Calculated properties

UAu2Al (space group #62)
functional: r²SCAN
3p orbital population per Al atom (occupied states): 2.4
occupied Al 3p band center relative to the Fermi level: -3.27 eV

filled skutterudite UFe4P12
functional: r²SCAN
3p orbital population per P atom (occupied states): 3.4
P 3p-band center vs. VBM (occupied states): -4.23 eV

SrMg3Ga (space group #11)
functional: r²SCAN
average Bader charge of Sr: 1.22 e
average Bader charge of Mg: 0.71 e
average Bader charge of Ga: -3.35 e

Fe2PdO5 (space group C2/c)
functional: r2SCAN+U
mh at 13° to [001]: 2.6 m0
hole effective mass along [010]: 3.3 m0
hole effective mass at 13 degrees from the direction perpendicular to the bc plane: 4.8 m0

Pr2NF3 (space group #12)
functional: r²SCAN
me* along b: 2.1 m0
effective electron mass at 6° to the c direction: 2.2 m0
electron effective mass m* along a direction tilted 6° from the reciprocal axis a*: 3.9 m0

C13H13N (space group #4)
functional: r2SCAN+rVV10
CBM effective mass: 18.00 m0

Pd8CuTe2 (space group Immm)
functional: r²SCAN
plasma frequency: 3.67 eV
rms Fermi velocity ⟨v_F²⟩^(1/2): 4.81 ×10⁵ m/s
bulk resistivity × electron mean free path: 18.6 ×10⁻¹⁶ Ω m²
min. plasma freq.: 3.16 eV
largest principal value of ωp: 4.35 eV
ρλ along the most favorable axis: 13.5 ×10⁻¹⁶ Ω m²

Ti2Zn (space group #63)
functional: r²SCAN
NN Ti–Zn separation: 2.70 Å

Ra3HgNb2O9 (space group #164)
functional: r²SCAN
NN Nb–O separation: 1.91 Å
NN Hg–O separation: 2.34 Å
NN Ra–O separation: 2.95 Å

LaIr2SnGe (space group P4/nmm)
functional: r²SCAN
NN Ir–Ge separation: 2.50 Å
NN Ir–Sn separation: 2.63 Å
NN La–Ge separation: 3.29 Å

Hf2InSb3 (space group #115)
functional: r²SCAN
5d orbital population per Hf atom (occupied states): 3.1
occupied Hf 5d band center relative to the Fermi level: -2.18 eV
5s orbital population per In atom (occupied states): 1.1
occupied In 5s band center relative to the Fermi level: -6.06 eV
5p orbital population per In atom (occupied states): 2.2
5s orbital population per Sb atom (occupied states): 1.5

CsLi2SbS4 (space group #121)
functional: r2SCAN+rVV10 shifted to the HSE06 gap
index of refraction at 589 nm for light polarized perpendicular to the c-axis: 2.16
refractive index along the c axis at 589 nm: 2.15

YZnAl3 (space group #107)
functional: r²SCAN
resistivity × MFP, worst axis: 20.7 ×10⁻¹⁶ Ω m²

Ba4RhI4 (space group C2/m)
functional: r2SCAN+rVV10
real relative permittivity (n² − k²) at 633 nm: 7.1
imaginary dielectric function ε2(633 nm): 3.4

RhPd4Pt15 (space group #123)
functional: r²SCAN
saturation magnetisation μ_0M_s: 0.24 T
spin polarization of the density of states at the Fermi level: -13 %

Pd6BiSb2 (space group #189)
functional: r²SCAN
NN Pd–Sb separation: 2.63 Å
NN Pd–Bi separation: 2.83 Å

CrNiPd2 (space group P4/mmm)
functional: r²SCAN
magnetic moment: 0.18 μB/atom

C6H11ClNO2Rh (space group #2)
functional: r2SCAN+rVV10
calculated smallest direct band-gap energy Eg,dir: 3.09 eV

PdTeI (space group #131)
functional: r2SCAN+rVV10
volume-normalised absorption cross-section of a small spherical particle in water over 400–700 nm: 30 μm²/μm³
volume-normalised absorption cross-section of a small spherical particle in water over 700–1350 nm: 2.7 μm²/μm³

Sc6FeGe2 (space group P-62m)
functional: r²SCAN
bulk modulus: 80 GPa

Ti3IrN (space group #221)
functional: r²SCAN
electric field gradient (EFG) Vzz at titanium nuclei: -6.96 ×10²¹ V/m²
η of the EFG at Ti: 0.00
Ti NQCC (absolute value): 41.6 MHz
highest pure quadrupole resonance frequency of titanium: 8.90 MHz
electric field gradient (EFG) Vzz at iridium nuclei: 0.00 ×10²¹ V/m²
electric field gradient (EFG) Vzz at nitrogen nuclei: 0.00 ×10²¹ V/m²

K2CeNpN4 (space group #10)
functional: r²SCAN
size of the spin moment per neptunium atom with spin-orbit interaction included: 0.98 Bohr magnetons

LaAs2 (space group #64)
functional: r2SCAN+rVV10
resistivity × MFP, worst axis: 494 ×10⁻¹⁶ Ω m²

Sc4AlN3 (space group #194)
functional: r²SCAN
NN Sc–N separation: 2.17 Å
NN Sc–Al separation: 3.05 Å

La4IrPSe2 (space group #10)
functional: r2SCAN+rVV10
3p orbital population per P atom (occupied states): 3.8
occupied P 3p band center relative to the Fermi level: -2.52 eV
4p orbital population per Se atom (occupied states): 4.5
occupied Se 4p band center relative to the Fermi level: -3.89 eV

AgNiScF6 (space group #163)
functional: r2SCAN+U
ratio of bulk to shear moduli (K/G): 3.32
longitudinal speed of sound: 4.18 km s⁻¹
vt: 1.94 km s⁻¹
mean sound velocity vm: 2.18 km s⁻¹
characteristic Debye temperature Θ: 268 K
κ_min: 0.76 W/(m K)

TiNbAu6 (space group #12)
functional: r²SCAN
Fermi-level density of states: 0.51 per eV per atom

C6N3S2F8 (space group P-1)
functional: r2SCAN+rVV10
ΔHf: -0.77 eV atom⁻¹

C4H10CuN12 (space group #14)
functional: r2SCAN+rVV10
modulus of rigidity (G): 11.9 GPa
E: 31.0 GPa
Poisson ratio: 0.30
ρ: 2.10 g/cc
bulk modulus: 24.2 GPa
A^U: 1.2

Ca5Ga2Sb6 (space group #55)
functional: r2SCAN+rVV10
energy separation ΔE to the next valence band: 0.00 eV

La2MgRh3P4 (space group #115)
functional: r²SCAN
spectral position of the reflectivity minimum: 520 nm
dip reflectance: 35 %

Zr3Ni4Ge2 (space group #189)
functional: r²SCAN
average Bader charge of Zr: 1.57 e
average Bader charge of Ni: -0.55 e
average Bader charge of Ge: -1.26 e